First-principles data

Compound  Symmetry  System  Functional  Result
monoclinic SrZrGeO5  C2/c  -  r2SCAN meta-GGA  rms vibrational amplitude of strontium along a single axis at T = 298 K 0.122 Å; rms vibrational amplitude of zirconium along a single axis at T = 298 K 0.069 Å; rms vibrational amplitude of germanium along a single axis at T = 298 K 0.067 Å; rms vibrational amplitude of oxygen along a single axis at T = 298 K 0.094 Å
trigonal Na2UF6  P-3  -  r²SCAN+U  mean on-site interatomic force constant (IFC) for Na 44 N/m; mean on-site interatomic force constant (IFC) for U 386 N/m; mean on-site interatomic force constant (IFC) for F 94 N/m
delafossite SmCuO2  -  -  r2SCAN meta-GGA  mean on-site interatomic force constant (IFC) for Sm 199 N/m; mean on-site interatomic force constant (IFC) for Cu 186 N/m; mean on-site interatomic force constant (IFC) for O 193 N/m
Ag3TaTe4  P-43m  holes  HSE06 + spin-orbit coupling  S (900 K, doping 1e+18 cm⁻³) 642 μV K⁻¹; S (900 K, doping 1e+19 cm⁻³) 444 μV K⁻¹; S (900 K, doping 1e+20 cm⁻³) 255 μV K⁻¹; S (900 K, doping 1e+21 cm⁻³) 100 μV K⁻¹